First-principles data

Calculations on LiAgGa2Te4 (space group I-4) (+3.6% [110] uniaxial strain) with DFT-PBEsol (remark: without LO-TO splitting) yield a highest zone-center phonon of 314 cm⁻¹.

Calculations on SiSSe (space group Cmmm) (at p = 2 GPa) with r²SCAN+D3(BJ) (remark: without LO-TO splitting) yield a highest zone-center phonon of 606 cm⁻¹.

With PET-OMAD-S (machine-learned potential), we obtain for ordered Sc0.5In0.5N (space group Cmmm) (remark: without LO-TO splitting) a highest zone-center phonon of 547 cm⁻¹.

With PET-OMat-S (machine-learned potential), we obtain for Rh10SnPb (space group C2/m) (-1% [100] uniaxial strain) (remark: without LO-TO splitting) a highest zone-center phonon of 216 cm⁻¹.

Calculations on ScAsSe (space group I4/mmm) with DFT (r2SCAN) (remark: without LO-TO splitting) yield a highest zone-center phonon of 217 cm⁻¹.

Calculations on TaPt2Cu (space group Pmmm) with DFT-PBEsol (remark: without LO-TO splitting) yield a highest zone-center phonon of 194 cm⁻¹.

With PET-OMat-S (machine-learned potential), we obtain for InGeGaTe3 (space group I4mm) (+2% biaxial strain parallel to (100), zero out-of-plane strain) (remark: without LO-TO splitting) a highest zone-center phonon of 150 cm⁻¹.

Calculations on CaMg2Se3 (space group Immm) with DFT-PBEsol (remark: without LO-TO splitting) yield a highest zone-center phonon of 245 cm⁻¹.

Calculations on CsNa2Bi (space group Pmmn) (-1% [010] uniaxial strain) with hybrid DFT (HSE06) (remark: without LO-TO splitting) yield a highest zone-center phonon of 182 cm⁻¹.

With PET-OMAD-S (machine-learned potential), we obtain for AgTl3As2Se2 (space group P-4m2) (remark: without LO-TO splitting) a highest zone-center phonon of 185 cm⁻¹.

Calculations on ε-Fe2N-type V2C with AM05 (remark: without LO-TO splitting) yield a highest zone-center phonon of 747 cm⁻¹.

With DFT (r2SCAN), we obtain for BeZn4S3Se2 (space group R3m) (remark: without LO-TO splitting) a highest zone-center phonon of 595 cm⁻¹.

Calculations on ordered KAl0.5Ga0.5Te2 (space group I-42m) with r²SCAN+D3(BJ)-ATM (remark: without LO-TO splitting) yield a highest zone-center phonon of 320 cm⁻¹.

With PET-OMat-S (machine-learned potential), we obtain for HfWSi (space group Ima2) (remark: without LO-TO splitting) a highest zone-center phonon of 401 cm⁻¹.

With hybrid DFT (HSE06), we obtain for Ti2NbSi2 (space group P4/mbm) (remark: without LO-TO splitting) a highest zone-center phonon of 466 cm⁻¹.

With DFT-PBEsol, we obtain for antiperovskite Mg3NBi (remark: without LO-TO splitting) a highest zone-center phonon of 415 cm⁻¹.

Calculations on RhPd5 (space group P4/mmm) ((100) plane strained biaxially by -2%) with DFT-PBEsol (remark: without LO-TO splitting) yield a highest zone-center phonon of 244 cm⁻¹.

With PET-OMat-S (machine-learned potential), we obtain for KCs2BP2 (space group I4/mmm) (remark: without LO-TO splitting) a highest zone-center phonon of 1081 cm⁻¹.

With PET-MAD-S 1.6 (machine-learned potential), we obtain for Ag4Zn2InGa (space group Cmmm) (remark: without LO-TO splitting) a highest zone-center phonon of 168 cm⁻¹.

With DFT (r2SCAN), we obtain for ZnTa2O6 (space group C2/m) (remark: without LO-TO splitting) a highest zone-center phonon of 875 cm⁻¹.

With PET-OMat-S (machine-learned potential), we obtain for Y2HfN (space group Immm) (using the Sc2HfN cell parameters) (remark: without LO-TO splitting) a highest zone-center phonon of 556 cm⁻¹.

With DFT-PBEsol, we obtain for GdSnN (space group P4/nmm) (at 2 GPa) (remark: without LO-TO splitting) a highest zone-center phonon of 539 cm⁻¹.

With DFT (r2SCAN), we obtain for Lu2CrO6 (space group I-42m) (applied [110]–[001] shear of +3%) (remark: without LO-TO splitting) a highest zone-center phonon of 981 cm⁻¹.

With r²SCAN+D3(BJ), we obtain for ordered Hf0.5Zr0.5S2 (space group P2/m) (-1% [010] uniaxial strain) (remark: without LO-TO splitting) a highest zone-center phonon of 349 cm⁻¹.

With DFT (r2SCAN), we obtain for HfTiMoCu (space group P4mm) (remark: without LO-TO splitting) a highest zone-center phonon of 276 cm⁻¹.

Calculations on MoCo (space group P4/mmm) ((001) plane strained biaxially by +2%) with DFT (LDA) (remark: without LO-TO splitting) yield a highest zone-center phonon of 232 cm⁻¹.

Calculations on K3RbBeP2 (space group R3m) with r²SCAN+D3(BJ) (remark: without LO-TO splitting) yield a highest zone-center phonon of 880 cm⁻¹.

With PET-OMAD-S+D3(BJ) (machine-learned potential), we obtain for Li6S2Se (space group I4/mmm) (remark: without LO-TO splitting) a highest zone-center phonon of 501 cm⁻¹.

Calculations on ordered Ba0.5Sr1.5Zn (space group P4mm) (+1% [001] uniaxial strain) with hybrid DFT (HSE06) (remark: without LO-TO splitting) yield a highest zone-center phonon of 108 cm⁻¹.

With DFT (r2SCAN), we obtain for Ta4NiCo (space group I422) (remark: without LO-TO splitting) a highest zone-center phonon of 336 cm⁻¹.

With r²SCAN+rVV10, we obtain for TaWSe2Te2 (space group P3m1) (remark: without LO-TO splitting) a highest zone-center phonon of 273 cm⁻¹.

With DFT (r2SCAN), we obtain for LaAg2Al2 (space group I4/mmm) (at p = 3 GPa) (remark: without LO-TO splitting) a highest zone-center phonon of 357 cm⁻¹.